- extra Ti atom in fluorosilicate glass (SiOF) with 7% F, in the 0 charge state, mean over the most stable site of each cell: DFT-r2SCAN (remark: the glass is a bond-switching model) Bader charge of Ti 1.46 e, spin moment of the whole cell (N↑ − N↓) 2 μ_B
- hydroxyl-covered monoclinic HfO2(-111) with OH densities of 2.3 nm⁻² (terminal) and 2.3 nm⁻² (bridging), Ti atom (bonded to 4 O, and to O of the surface) of intact adsorbed Ti(OMe)4, coverage = 0.76/nm2: r2SCAN on r2SCAN+rVV10 geometries (remark: a bond of the surface opens) ground-state partial charge on Ti from Bader analysis 2.27 e